* Ruddlesden-Popper Sr3Zr2O7, (001) film at -2% biaxial strain, space group Cmc21, the ideal Ruddlesden-Popper cell's axes a ≤ b: DFT-LDA (remark: not checked against measurements) average polar shift of Zr in the a direction 0.009 Å, mean polar displacement Δ_Zr along b 0.009 Å, mean Zr polar displacement ⟨uc⟩ 0.000 Å, ionic polarisation using formal charges 4.5 μC cm⁻²
* perovskite BaZrO3 with 6 Ca for Ba in 8 formula units, one quasi-random cell, stress-free, space group P42mc, pseudocubic axes a ≤ b ≤ c: DFT (PBEsol) (remark: not checked against measurements; the perovskite cell's tilts and polarity may come from its cation order; includes local shifts around the defects) average polar shift of Zr in the a direction 0.078 Å, mean polar displacement Δ_Zr along b 0.000 Å, mean Zr polar displacement ⟨uc⟩ 0.000 Å
* Ruddlesden-Popper Ca3Zr2O7, stress-free, space group Cmc21, the ideal Ruddlesden-Popper cell's axes a ≤ b: r²SCAN+rVV10 (remark: not checked against measurements) average polar shift of Zr in the a direction 0.043 Å, mean polar displacement Δ_Zr along b 0.043 Å, mean Zr polar displacement ⟨uc⟩ 0.000 Å, ionic polarisation using formal charges 15.3 μC cm⁻²
* perovskite-phase PbZrO₃, R3c, stress-free, axes apc ≤ bpc ≤ cpc: DFT-LDA (remark: not checked against measurements) average polar shift of Zr in the a direction 0.121 Å, mean polar displacement Δ_Zr along b 0.121 Å, mean Zr polar displacement ⟨uc⟩ 0.121 Å